Calculated properties

According to r²SCAN+rVV10, the band of the O-H stretch of weakly hydrogen-bonded OH bonded to Si (the higher in wavenumber of 2 such; 2 modes per cell) at the reacting site before the step O-H* + Hf(MeCp)2Me(OMe) → O-Hf(MeCp)Me(OMe)* + MeCpH on hydroxylated α-cristobalite SiO₂(101) (single silanols, 4.9 OH/nm²) (1.6 nm² cell) (remark: such values missed their lab check in r2SCAN+rVV10; rough for a hydrogen-bonded group) has an anharmonic wavenumber estimated from a Morse potential of 3582 1/cm.

At the r²SCAN+rVV10 level, the band of the O-H stretch of weakly hydrogen-bonded OH bonded to three La (2 modes per cell) at the reacting site after the step O-H* + MoO2Cl2 → O-MoO2Cl* + HCl on hydroxylated hexagonal La2O3(0001), with 10.0 OH per nm² (1.2 nm² cell) (remark: such values missed their lab check in r2SCAN+rVV10; one of several forms of this termination; the product may have lower forms; rough for a hydrogen-bonded group) shows an anharmonic wavenumber estimated from a Morse potential of 3568 1/cm.

According to r²SCAN+rVV10, the band of the O-H stretch of weakly hydrogen-bonded OH bonded to two Al (one mode per cell) at the reacting site after the step O-MoCl4* + H2O → O-MoCl3(OH)* + HCl (earlier: MoCl5 binds at O-H and loses Cl as HCl) on hydroxylated α-Al2O3(0001), with 15.3 bridging OH per nm² (1.4 nm² cell) (remark: such values missed their lab check in r2SCAN+rVV10; the product may have lower forms; rough for a hydrogen-bonded group) has an anharmonic wavenumber estimated from a Morse potential of 3601 1/cm.

According to r²SCAN+rVV10, the band of the O-H stretch of hydrogen-bonded OH bonded to Ga and In (one mode per cell) at the reacting site after the step O-ZrCl3* + H2O → O-ZrCl2(OH)* + HCl (earlier: ZrCl4 binds at O-H and loses Cl as HCl) on amorphous InGaZnO₄ with 6.9 OH/nm² (1.2 nm² cell) (remark: such values missed their lab check in r2SCAN+rVV10; one small patch, and a learned potential made the glass; other bonds also changed, which the equation doesn't show; the product may have lower forms; rough for a hydrogen-bonded group) has an anharmonic wavenumber estimated from a Morse potential of 3033 1/cm.